Simulation summary

SrLaAg2Si2 in No. 51, lattice fixed to that of SrLaZn2Si2 by DFT (PBEsol) -> N(E) within ~0.4 eV of EF 0.496 states/eV per atom